PBEsol run on tetragonal BaIrRhSn2 (space group I-4m2) finished: electron-phonon resistivity at 300 K = 29 μΩ·cm